Q: What does DFT (PBEsol) give for BaSr3Po4 (Pm-3m)?
A: The longitudinal wave velocity of the polycrystalline aggregate is 2.918 km/s, the transverse sound velocity v$_{t}$ of the polycrystalline aggregate is 1.669 km/s and the Debye characteristic temperature from elastic data is 161.2 K.